First-principles data

compound & system & functional & remark & result \\
\hline
α-cristobalite SiO2(101) with 4.9 F per nm² & ligand transfer F* + GeCl4 → Cl* + GeFCl3, which hands Cl to a top Si atom (originally bonded to 3 O and 1 F), 1.63 nm² cell & RPBE//r2SCAN+rVV10 & r2SCAN+rVV10 missed its lab check on barriers & activation energy from the adsorbed state 2.45 eV; ΔE_TS (relative to the separated reactants) 2.71 eV; activation energy of the reverse reaction, measured from the adsorbed products 1.91 eV; overall activation energy with desorption included, taken as the largest climb from any state to a later one 2.71 eV \\
Si(110) surface with all other surface sites capped by H & reaction GeH3* → GeH* + H2(g) (elimination from an adsorbed fragment; the group's H leaves with one of its own H atoms) at two bonded surface atoms (Si-GeH3 and Si-H), surface cell area 1.25 nm² & ωB97M-V//r2SCAN+rVV10 & not checked against measurements; a higher saddle may lie on the way; the saddle covers only part of the step; the surface rearranged as it relaxed & E_a 1.85 eV; reverse reaction barrier relative to the adsorbed product state 0.49 eV \\